Calculated properties

When Ir(C$_2$H$_4$)$_2$* → Ir(C$_2$H$_4$)* + C$_2$H$_4$* on Ir(100) is calculated with optB88-vdW//rev-vdW-DF2 (remark: the same calculation in rev-vdW-DF2 missed its lab check; a bond is so stretched that an adsorbate may be little more than its pieces), the E$_a$ from the adsorbed reactant is 0.18 eV.
We ran DD-PBE0 on r2SCAN geometries on an Rh atom inserted into amorphous TiO$_2$ (charge state +1, E$_F$ at midgap, averaged over the lowest-energy site of each cell) (remark: not checked against measurements; a learned potential made the glass) and found that its dissolution energy with respect to a free Rh atom is -4.37 eV.
When a gain peak (mostly the O-H stretch of hydrogen-bonded OH bonded to Hf and Si; the higher in wavenumber of 2 such) in the infrared difference spectrum (after less before, reacting groups only, field normal to the surface, 20 cm-1 line width) of the step O-H* + HfCl4 → O-HfCl3* + HCl on α-quartz SiO2(10-10) with 7.6 vicinal silanols per nm² (1.3 nm² cell) is calculated with r2SCAN+rVV10 (remark: such values missed their lab check in r2SCAN+rVV10; the product may have lower forms), the vibrational frequency in the harmonic approximation is 3593 cm⁻¹.
When a random distribution of Zr on the Al sublattice of Al1 Ni1 (space group No. 221) (c = 11.8/100 per lattice site, or 24% relative to Al sites only, static ions, directional average) is calculated with r2SCAN + Kubo-Greenwood on PBEsol geometries, the residual resistivity ρ$_0$ is 91.7 μΩ·cm and the residual resistivity per unit defect concentration is 7.8 μΩ cm per % of sites.
We ran TASK on r2SCAN+rVV10 geometries on a shorted capacitor of polar (Pca21) Hf0.5Zr0.5O2 (001) on Ti-ended TiN(111) and under Ta-ended TaN(111) (8 cation planes thick, ordered alloy, rock-salt TiN and rock-salt TaN strained to fit the film, abrupt single-domain model, polarization counted from cubic fluorite, polarized toward the top interface) (remark: the same calculation in HSE06 missed its lab check) and found that its electron SBH at the interface on the tail side of the polarization vector is 1.27 eV, its electron injection barrier at the electrode to which the polarization points is 2.15 eV, its hole Schottky barrier height with polarization pointing away from the interface is 4.08 eV and its hole SBH at the interface on the head side of the polarization vector is 3.21 eV.
When a Nb atom occupying a Ga lattice site (Nb$_{Ga}$) in hexagonal GaN (minimum-energy configuration at every charge state) is calculated with DD-r2SCAN (remark: not checked against measurements), the V$_{rel}$ (q = +2, E$_F$ = VBM) is 6.5 Å3, the charge-state +2 relaxation volume, Fermi level pinned to the conduction band edge is 18.6 Å3, the strain derivative of the defect formation energy, dE_f/dε, for biaxial tension in the (001) plane, q = +2, E$_F$ at the VBM is -219 meV/% and the strain derivative of the defect formation energy under uniaxial tension along [100], charge state +2, Fermi level at the VBM is -74 meV/%.
We ran HSE06-D3(BJ) on r2SCAN+rVV10 geometries on a two-layer HfSSe on SnS$_2$ heterostructure in the AbC CaB stacking, with S-Hf-Se sequence from the bottom in the top layer (sites labeled bottom to top, uppercase for anions and lowercase for cations, strained to the same lattice parameter) (remark: not checked against measurements; sensitive to the layer spacing, which this method didn't relax) and found that its stacking energy relative to AbC AbC is 115.45 meV per unit cell.
We ran r2SCAN + harmonic transition-state theory on near-interface Si dangling bond (back bonds: 2 Si, 1 O) in HfSiO$_4$ on Si(001) (0.7 Å into the Si from interface 1, the upper (001) face of Si against HfSiO4, total charge 0, reaction: Si-H → H in one of that atom's back bonds) (remark: one path at one site in one model; only H's modes are counted, with one too many at the saddle; no tunnelling; the same calculation in HSE06 missed its lab check) and found that its k$_f$,H/k$_f$,D at 125 °C is 1.3 and its k$_f$,H/k$_f$,D at 400 °C is 1.1.
When an O atom (bonded to C, and to Zr of the surface) of intact adsorbed butanal on hydroxylated monoclinic ZrO2(-111), with 4.5 bridging OH per nm² (coverage 0.75 per nm²) is calculated with HSE06 ΔSCF on r2SCAN+rVV10 geometries (remark: its lab check passed, but had no case like this; a bond of the surface opens), the binding energy E$_b$ of the oxygen 1s level with respect to the vacuum level of the surface without adsorbates (calibrated to one measured line) is 535.35 eV and the O 1s chemical shift referenced to the substrate's own O 1s line is 0.72 eV.
When an In atom (neighbours O at 2.11, 2.12 and 2.20 Å; nearest metal Zn at 2.98 Å; 2.15 Å from the defect) with the most spin in its sphere at an O vacancy holding one H (charge 0; as H on metal; the missing O was bonded to 1 In and 2 Zn; nearest metals Zn at 1.6 Å, Zn at 2.0 Å, In at 2.1 Å, Zn at 3.8 Å and In at 4.0 Å) in low-density amorphous InGaZnO$_4$ (5.24 g/cm³) is calculated with HSE06 on r2SCAN geometries (remark: a learned potential made the glass; it may ionize in a larger cell; this form is never the stable one in HSE06), the local s spin magnetization inside the PAW sphere is 0.246 electrons, the p spin population ρ$_p$ inside the atom's PAW sphere is 0.063 electrons and the d contribution to the atomic spin moment inside the PAW sphere is 0.001 electrons.
We ran HSE06-D3(BJ)//r2SCAN+rVV10 on the etch step (*N)3SiF + HCl(g) → (*N)2SiClF + *NH (HCl breaking the Si-N back bond) on amorphous Si3N4 with 4.3 NH2 and 4.3 NH per nm² (at the Si that starts bonded to F at 1.61, N at 1.74, N at 1.74 and N at 1.75 Å, whose 1.74 Å bond breaks, 1.16 nm² cell) (remark: not checked against measurements; a proton is already shared or passed in the adsorbed state; one patch of a glass that a learned potential made; one site of one small amorphous model; the surface is metastable, as it has a lower form) and found that its adsorption energy E$_{ads}$ before reaction (negative = exothermic) is -1.12 eV.
We ran PBEsol on HSE06 geometries on a Ga atom occupying a Si lattice site complexed with the H interstitial (Ga$_{Si}$–H$_{i}$) in 4H-SiC (4H polytype, charge -1, spin 1/2, on the quasi-cubic site of Si, about Cs symmetry, nucleus: Si with 4 C at 1.88 to 1.89 Å, 3.97 Å from the atom with the most spin) (remark: this charge is never the stable one) and found that its Voronoi atomic spin population ρ is 0.017 electrons.
We ran PBE0-D3(BJ)/SMD//B3LYP-D4 with 12 explicit outer waters on the aqueous equilibrium [Bi(H3SiO4)(H2O)7]²⁺ + H3SiO4⁻ ⇌ [Bi(H3SiO4)2(H2O)3]⁺ + 4 H2O (ligand, in any protonation state: silicate) (remark: the same calculation in ωB97M-V/SMD missed its lab check; the method's mean absolute error on like measurements is 3.3 log units; a structure keeps a stray imaginary mode) and found that its common logarithm of the equilibrium binding constant at 25 °C is 11.3.
When Hf on Al's site next to Si on Al's site in wurtzite AlN (space group P63mc) (charge +1, spin 1/2, about C1 symmetry, nucleus: Hf with 5 N at 2.02 to 2.76 Å, part of the defect and with the most spin) is calculated with HSE06 hybrid DFT (remark: sensitive to the k-mesh), the Voronoi atomic spin population ρ is 0.489 electrons, the integrated s spin density inside the atomic PAW sphere is 0.004 electrons, the p contribution to the site's PAW-sphere spin magnetisation is 0.003 electrons and the integrated d spin density inside the atomic PAW sphere is 0.403 electrons.
We ran RPBE on W diffusion along the coincidence interface of Ru(0001) with Al-terminated α-Al2O3(0001) (periodic interface cell with 3:1 surface cells, 30° between the lattices, Al$_2$O$_3$ strain -1.6% × -1.6%) (remark: the same calculation in r2SCAN missed its lab check; an idealized interface; not relaxed in its magnetic state; the cell's two interfaces act on each other across the thin layer) and found that its Q = E$_f$ + E$_m$ along [2$\bar{1}$$\bar{1}$0] (E$_f$ = 0 if no defect must form) is 3.02 eV and its Q = E$_f$ + E$_m$ along [01$\bar{1}$0] (E$_f$ = 0 if no defect must form) is 3.02 eV.
We ran harmonic transition-state theory on rev-vdW-DF2 on the reaction Al(CH3)2Cl* → Al(CH3)2* + Cl* on Al-terminated RuAl(100) precovered with 1.9 chd per nm² (1.61 nm² cell, chd: 1,3-cyclohexadiene) (remark: this method missed its lab check on clean surfaces' barriers; may be too fast, as any rise to the separated fragments isn't counted) and found that its log10 k$_{fwd}$ (s⁻¹) at 200 °C is 7.1, its log10 k$_{fwd}$ (s⁻¹) at 300 °C is 8.1, its log10 k$_{fwd}$ (s⁻¹) at 400 °C is 8.8 and its log10 of the reactive uptake coefficient at 300 °C, excluding site blocking by the layer is 0.0.
We ran ωB97M-V//ωB97X-D3(BJ) on the bimolecular gas-phase exchange SnCl$_2$ + SiH(CH$_3$)$_3$ → SnHCl + SiCl(CH$_3$)$_3$ (remark: not checked against measurements) and found that its activation enthalpy at 298 K relative to the separated reactants on the singlet surface is 60.2 kJ/mol.
We ran PBEsol ΔSCF on r2SCAN+rVV10 geometries on a C atom (in C11H10Co2O5; bonded to 2 C and 2 Co) of the adsorbed product of the step CCTBA → CO* + C11H10Co2O5* (CCTBA dissociates at its Co-C bond) on bare (0001)-oriented cobalt surface (areal coverage of 1.19 per square nanometer) (remark: not checked against measurements; the product may have lower forms) and found that its core-level C 1s binding-energy shift (relative to C bonded to 2 C and 2 Co in gaseous CCTBA, after adding the adsorbate-free surface's work function) is -1.61 eV.
When a surface Ge atom (bonded to 3 O of the adsorbate; 2.4 Å above the adsorbate-free surface's top heavy atom) beside reacted RuO4 (split into GeHO3Ru (with GeH from the slab, on Ge) and O (on Ge)) on dimerized Ge(100) (2×1) with a monolayer of H, one on each dimer atom (areal coverage of 0.78 per square nanometer) is calculated with r2SCAN on r2SCAN+rVV10 geometries (remark: other products may be lower), the net Bader charge of the germanium atom in the ground state is 1.27 e and the Bader charge of Ge with the core hole (hole charge included) is 1.70 e.
We ran rev-vdW-DF2 on the band of the antisymmetric Si-C stretch of C bonded to four Si (mixed with the rock of SiH2 bonded to C and Cl; the higher in wavenumber of 2 such; one mode per cell) at the reacting site after the step SiH2Cl2(g) → SiH2Cl* + Cl* (at the two atoms of one dimer (bare Si and bare C)) on Si(001)-(2×1) surface terminated with hydrogen except at the reaction site (cell area 2.4 nm²) (remark: not checked against measurements; the product may have lower forms) and found that its IR intensity per cell from the dynamic dipole normal to the surface is 0.1 km/mol.
When the reaction Ru(EtCp)(dmpd)* + O* → Ru(CH3C(CH)CHC(CH2)CH3)(EtCp)* + OH* on Ru(10-15) precovered with 5.9 O per nm² (1.69 nm² cell, dmpd: 2,4-dimethylpentadienyl) is calculated with optB88-vdW//rev-vdW-DF2 (remark: the same calculation in rev-vdW-DF2 missed its lab check on clean surfaces' barriers; the barrier may be far too high, as the path may not begin at the reactant's lowest pose; the layer rearranges into a higher form than its reference, and a lower one may exist; the search may have missed a lower arrangement of the layer; the clean surface's cell may differ in width; it binds differently on the clean surface), the ΔE$_a$,app (covered − clean), with gas-phase reference states is 3.45 eV.
When an Y atom occupying a Si lattice site (Y$_{Si}$) in Si2 W1 (space group No. 139) (chemical potentials bounded by the elemental phases or spontaneous vacancy formation, competing compounds not considered) is calculated with r2SCAN meta-GGA (remark: not checked against measurements; may not be converged with the cell's size), the solution energy of Y under W-rich conditions, relative to bulk Y is 3.11 eV and the solution energy of Y under Si-rich conditions, relative to bulk Y is 3.57 eV.
When holmium-doped ZrO$_2$ in the polar Pca2_1 phase, Ho on 6.25% of cation sites with compensating V_O on 1.56% of O sites (unstressed, one Zr$_{30}$Ho$_2$O$_{63}$ SQS, uniform polarization inversion, polar → tetragonal → reversed polar) is calculated with DFT-LDA (remark: the same calculation in r2SCAN+rVV10 missed its lab check; real films switch at far lower fields), the intrinsic coercive field for forward switching, from the steepest slope of the energy path is 8.6 MV/cm and the intrinsic coercive field for backward switching, from the steepest slope of the energy path is 8.0 MV/cm.
When a rutile TiO$_2$ supercell (16 formula units) with 2 Ga and 1 Mo substituting for Ti atoms (lowest-energy ordering found, stress-free Cm structure, ideal rutile setting with a ≤ b, clamped single-domain response at 0 K) is calculated with DFT (PBEsol) (remark: the same calculation in r2SCAN+rVV10 missed its lab check; functionals disagree on whether it's polar; the cell is polar, so this may be a frozen ferroelectric's response; undoped rutile TiO2 comes out much too soft), the secant permittivity along c between ±1 MV/cm is 251, the induced dipole moment per unit volume at 1 MV/cm along +c or −c, whichever is dielectrically stiffer is 16.90 μC/cm2, the U$_{stored}$ (1 MV/cm, E ∥ c, stiffer polarity) is 7.34 J/cm³, the polarization change ΔP from 0 to 1 MV/cm along the softer of the ±c directions is 27.38 μC/cm2 and the U$_{stored}$ (E = 1 MV/cm, E ∥ c, softer polarity) is 10.25 J/cm³.
We ran BEEF-vdW on rev-vdW-DF2 geometries on an ordered monolayer of the sulfonic acid C12H26O3S (R-SO3H → RSO3* + H*, R = dodecyl, H* on a surface anion) on bare tetragonal SrTiO3(001), TiO2-ended (remark: this kind of calculation missed its lab check) and found that its most favourable monolayer density in terms of energy per molecule (of 2.2, 3.3 and 4.95) is 3.30 molecules/nm².
When the reaction TiCl4(g) + 5/2 SiH3N(CH3)2(g) → TiSi2(s) + 5/2 CH3NCH2(g) + 1/2 SiCl2(g) + 7/2 H2(g) + 3 HCl(g) is calculated with CCSD(T) with measured sublimation enthalpies and rev-vdW-DF2's formation energy of the solid, the ΔH$_{rxn}$(298 K) is 5.35 eV.
When the recoil ejection of O from the surface of surface-chlorinated monoclinic HfO$_2$($\bar{1}$11), Cl coverage 2.3 terminal + 6.9 bridging per nm² (PKA: O with 4 O–Hf bonds to the surface, depth from topmost atom: 3.14 Å, direction: outward normal, cell: 1.31 nm², temperature: 0 K) is calculated with HSE06 on r2SCAN geometries (remark: not checked against measurements), the unrelaxed removal energy of neutral O (all atoms fixed) is 9.13 eV.
We ran ωB97X-D3(BJ) on gaseous V(NtBu)H3⁺ (doublet, rearranged, cation of: (tert-butylimido)trihydridovanadium) (remark: lacks the spin-orbit correction) and found that its zero point energy (ZPE) is 4.167 eV.
When the pre-reactive complex for gas-phase ligand exchange between SiBr$_4$ and Al(C$_2$H$_5$)$_3$ to form SiBr$_3$CH$_2$CH$_3$ and Al(C$_2$H$_5$)$_2$Br (S = 0) is calculated with ωB97X-D3(BJ), the entropy relative to the separated reactants at 298 K and 1 bar is -170.6 J/(mol K) and the Hirshfeld fragment charge (first reactant) is 0.26 e.
We ran r2SCAN+rVV10 on the reaction Sb(CH3)3(g) → Sb(CH3)2* + CH3* (dissociative adsorption; Sb(CH3)2 goes to the As atom and CH3 to the Ga atom) at a threefold atom at the trench's edge and the dimer atom that it bears (bare Ga and bare As) on clean GaAs(001) beta2(2x4) (2.55 nm² surface cell) (remark: this method missed its lab check on barriers; a higher saddle may lie on the way; a lower path may exist) and found that its surface reaction barrier from the adsorbed reactant, E$_{act}$ is 1.76 eV, its transition state energy with respect to the isolated reactants is 0.55 eV and its reverse barrier is 1.97 eV.
When a Nb atom occupying a Ge lattice site (Nb$_{Ge}$) in argutite (GeO$_2$) (minimum-energy configuration at every charge state) is calculated with r2SCAN meta-GGA (remark: not checked against measurements), the (1+/0) defect level above the top of the valence band is 2.11 eV, the pressure coefficient of ε(+1/0) − E$_V$ is 5 meV/GPa and the pressure coefficient of the (+1/0) transition level relative to the conduction band, as depth below the CBM is 46 meV/GPa.
We ran r2SCAN meta-GGA on anatase-phase TiO$_2$ (space group I41/amd) with 6.25% of the Ti atoms replaced by Sb (1.8×10²¹ cm⁻³) (neutral dopants arranged periodically, fixed undoped r2SCAN cell, without spin-orbit interaction) (remark: the same calculation in HSE06 missed its lab check) and found that its m*$_{opt}$ (undoped host, rigid bands, same electron concentration) is 1.11 m0 and its bare plasma energy for the same number of electrons in the rigid bands of the undoped host is 1.51 eV.